Simulation summary

compound	case	functional	remark	core-electron binding energy shift ΔCEBE of O 1s from the O mean in the defect-free film [eV]
amorphous InGaZnO₄ with a low mass density of 4.75 g cm⁻³	O atom (neighbours Ga at 1.85 Å (which has 4 O), Zn at 1.96 Å (4 O), In at 2.04 Å (5 O)), defect-free, quenched sample 4	LAK ΔSCF on r²SCAN geometries	not checked against measurements; a learned potential made the glass	-0.47